Within DFT-r2SCAN, Gd2Co7-type Pr2Ni7 is found to have a ħω_p of 2.38 eV, an rms Fermi velocity ⟨v_F²⟩^(1/2) of 2.05 ×10⁵ m/s, an electrical resistivity times electron MFP of 19.9 ×10⁻¹⁶ Ω m², a lowest plasma frequency ωp of 1.92 eV, a maximum Drude plasma frequency of 2.58 eV and a ρλ product along the best axis of 17.3 ×10⁻¹⁶ Ω m².